Computed values

* a regular Si-O bond near the interface of Si4O5N2 on Si(001), 0.7 Å into the Si from interface 1, total charge 0, reaction: Si-O + H2 → Si-H + H-O: HSE06 (remark: one path at one site in one model; not checked against measurements) E_a,fwd 1.16 eV, E_TS − E_FS 1.37 eV, total-energy change from initial to final state -0.21 eV
* an O vacancy near the interface of amorphous SiO2 on amorphous InGaZnO4 (model 2), 3.4 Å into the amorphous InGaZnO4 from interface 2, total charge +1, reaction: H in the O vacancy → the vacancy + H on a nearby anion: r2SCAN (remark: one path at one site in one model; an end point may not be fully relaxed; not checked against measurements) E_a,fwd 1.28 eV, E_TS − E_FS 1.13 eV, total-energy change from initial to final state 0.16 eV
* O dangling bond (backed by one Ge) near the interface of GeO2 on Ge(001), 5.0 Å into the amorphous GeO2 from interface 2, total charge 0, reaction: O-H + H′2 → O-H′ + HH′: RPBE (remark: one path at one site in one model; not checked against measurements) E_a,fwd 2.74 eV, E_TS − E_FS 2.74 eV, total-energy change from initial to final state 0.00 eV
* oxygen atom at a regular site near the amorphous HfO2/amorphous InGaZn4O7 interface, 0.9 Å into the amorphous InGaZn4O7 from interface 2, total charge +1, reaction: O-H → H on another O, sought towards the channel's middle: HISS (remark: one path at one site in one model; not checked against measurements) E_a,fwd 0.15 eV, E_TS − E_FS 0.35 eV, total-energy change from initial to final state -0.20 eV
* N dangling bond (backed by three Ga) near the interface of Si3N4 on the polar faces of GaN, 0.8 Å into the GaN from interface 2, the N face, (000-1), of GaN against Si3N4, total charge 0, reaction: N• + H2 → N-H + H: RPBE (remark: one path at one site in one model; the released atom ends up bonded, not free; the reactants have a lower arrangement; not checked against measurements) E_a,fwd 0.18 eV
* Ga DB backed by three N atoms near the interface of SiO2 with the polar faces of GaN, 0.7 Å into the GaN from interface 1, the Ga face, (0001), of GaN against SiO2, total charge 0, reaction: Ga• + H2 → Ga-H + H: RPBE (remark: one path at one site in one model; the released atom ends up bonded, not free; the reactants have a lower arrangement; not checked against measurements) E_a,fwd 0.81 eV, total-energy change from initial to final state 0.26 eV
* regular In-O bond near the a-Al2O3/a-In3GaZn2O8 interface, 1.7 Å into the amorphous In3GaZn2O8 from interface 1, total charge 0, reaction: In-O + H2 → In-H + H-O: RPBE (remark: one path at one site in one model; may include a change elsewhere in the stack; no saddle lies above both ends; not checked against measurements) E_a,fwd 0.57 eV
* SiO2 on fully strained Si0.75Ge0.25(001) (a_∥ = a_Si), Si dangling bond (backed by two Si and one Ge, a model of the Pb1 centre) near the interface, 1.0 Å into the Si0.75Ge0.25 from interface 1, total charge 0, reaction: Si• + H2O → Si-OH + H: HISS (remark: one path at one site in one model; the released atom ends up bonded, not free; not checked against measurements) E_a,fwd 2.10 eV, E_TS − E_FS 2.11 eV, total-energy change from initial to final state -0.01 eV
* single O vacancy near where noncrystalline Al2O3 meets the (11-20) face of ZnO, 3.8 Å into the ZnO from interface 1, total charge +1, reaction: H in the O vacancy → the vacancy + H on a nearby anion: HSE06 (remark: one path at one site in one model; not checked against measurements) E_a,fwd 2.03 eV
* O_3≡Si• defect near the SiO2/Si(001) interface (model 2), 2.6 Å into the amorphous SiO2 from interface 1, total charge 0, reaction: Si-H + HF → Si-F + H2: HISS (remark: one path at one site in one model; not checked against measurements) E_a,fwd 1.71 eV, E_TS − E_FS 2.90 eV, total-energy change from initial to final state -1.19 eV
* regular Hf-O bond near the a-HfO2/a-InGa3Zn2O8 interface, 3.0 Å into the amorphous HfO2 from interface 1, total charge 0, reaction: Hf-O + H2 → Hf-H + H-O: r2SCAN+rVV10 (remark: one path at one site in one model; the reactants have a lower arrangement; not checked against measurements) E_a,fwd 0.41 eV
* regular O atom near the interface of Al2O3 on cation-terminated In0.5Ga0.5As(001), 0.6 Å into the amorphous Al2O3 from interface 2, the lower cation-terminated (001) face of In0.5Ga0.5As against Al2O3, total charge +1, reaction: H in a bond of the channel → H on the interface's O: HSE06 (remark: one path at one site in one model; the bonds that change differ from those named; not checked against measurements) E_a,fwd 0.66 eV, E_TS − E_FS 1.29 eV, total-energy change from initial to final state -0.64 eV
* O vacancy near the interface of an amorphous Al2O3 layer on a WSe2 monolayer, 1.7 Å into the amorphous Al2O3 from interface 1, total charge +1, reaction: H in the O vacancy → the vacancy + H on a nearby anion: HSE06+D3(BJ) (remark: one path at one site in one model; may include a change elsewhere in the stack; not checked against measurements) E_a,fwd 1.48 eV, E_TS − E_FS 1.21 eV, total-energy change from initial to final state 0.28 eV
* a regular Al-O bond near the interface of orthorhombic Hf0.5Zr0.5O2(100) on amorphous Al2O3, 1.1 Å into the amorphous Al2O3 from interface 1, total charge 0, reaction: Al-O + H2 → Al-H + H-O: RPBE (remark: one path at one site in one model; an end point may not be fully relaxed; not checked against measurements) E_a,fwd 0.58 eV, E_TS − E_FS 0.19 eV, total-energy change from initial to final state 0.39 eV
* Si dangling-bond trap with three C back-bonds near the nitridated SiO2/4H-SiC interface on the polar faces, 0.7 Å into the 4H-SiC from interface 1, the Si face, (0001), of 4H-SiC against nitrided SiO2, total charge 0, reaction: Si-H + H2O → Si-OH + H2: r2SCAN+rVV10 (remark: one path at one site in one model; not checked against measurements) E_a,fwd 1.37 eV, E_TS − E_FS 2.62 eV, total-energy change from initial to final state -1.25 eV
* a Si dangling bond (backed by three Si) near the interface of HfO2/SiO2 on Si(001), 0.6 Å into the Si from interface 4, the lower (001) face of Si against SiO2, total charge 0, reaction: Si-H + H2O → Si-OH + H2: HSE06 (remark: one path at one site in one model; an end point may not be fully relaxed; more than one step, with one saddle converged; the path dips below its start; not checked against measurements) E_a,fwd 1.65 eV
* near-interface Ge dangling bond (back bonds: 2 Ge, 1 O) in Al2O3 on Ge(001), 0.9 Å into the Ge from interface 1, the upper (001) face of Ge against Al2O3, total charge 0, reaction: Ge• + H2 → Ge-H + H: RPBE (remark: one path at one site in one model; the released atom ends up bonded, not free; not checked against measurements) E_a,fwd 0.63 eV
* near-interface N dangling bond with two Si back bonds for Si3N4 on polar-oriented Al0.25Ga0.75N, 5.2 Å into the amorphous Si3N4 from interface 1, the metal face, (0001), of Al0.25Ga0.75N against Si3N4, total charge 0, reaction: N• + H2 → N-H + H: RPBE (remark: one path at one site in one model; not checked against measurements) E_a,fwd 0.55 eV, E_TS − E_FS 0.55 eV, total-energy change from initial to final state 0.00 eV
* regular As-As bond near the Al2O3/As-terminated GaAs(001) interface, 1.0 Å into the GaAs from interface 1, the upper As-terminated (001) face of GaAs against Al2O3, total charge 0, reaction: As-As + H2O → As-OH + H-As: r2SCAN (remark: one path at one site in one model; an end point may not be fully relaxed; more than one step, with one saddle converged; not checked against measurements) E_a,fwd 1.64 eV, E_TS − E_FS 0.38 eV
* an N vacancy near the interface of Al2O3 on GaN(0001), 6.2 Å into the GaN from interface 2, the N face, (000-1), of GaN against Al2O3, total charge +2, reaction: H in the N vacancy → the vacancy + H on a nearby anion: r2SCAN (remark: one path at one site in one model; not checked against measurements) E_a,fwd 2.23 eV
* C dangling bond (backed by three C) near the interface of SiO2 on diamond(111), 0.8 Å into the diamond from interface 2, total charge 0, reaction: C• + H2 → C-H + H: r2SCAN (remark: one path at one site in one model; not checked against measurements) E_a,fwd 0.07 eV, E_TS − E_FS 0.25 eV, total-energy change from initial to final state -0.18 eV
* dangling bond of N3≡Ga• type near the Al0.25Ga0.75N(0001)/Al2O3 interface, 0.9 Å into the Al0.25Ga0.75N from interface 1, the Ga face, (0001), of Al0.25Ga0.75N against Al2O3, total charge 0, reaction: Ga• + HCl → Ga-Cl + H: r2SCAN (remark: one path at one site in one model; the released atom ends up bonded, not free; not checked against measurements) E_a,fwd 0.05 eV, E_TS − E_FS 0.62 eV, total-energy change from initial to final state -0.57 eV
* •C≡Si3 defect near the Al2O3/4H-SiC(0001) interface, 1.0 Å into the 4H-SiC from interface 2, the C face, (000-1), of 4H-SiC against Al2O3, total charge 0, reaction: among the atoms of C• + H2, a step that breaks C-H and Al-H and forms C-H, Al-H and Al-H: HISS (remark: one path at one site in one model; a more direct path may be much lower; the dangling bond's spin starts on another atom; an end point may not be fully relaxed; more than one step, with one saddle converged; the path dips below its start; the same calculation in HSE06 missed its lab check) E_a,fwd 0.13 eV
* threefold-coordinated Si atom bonded to two N and one O, close to the Si2N2O/Si(001) interface, 3.5 Å into the amorphous Si2N2O from interface 1, total charge 0, reaction: Si• + H2 → Si-H + H: LC-ωPBE (remark: one path at one site in one model; not checked against measurements) E_a,fwd 0.25 eV, E_TS − E_FS 0.18 eV, total-energy change from initial to final state 0.07 eV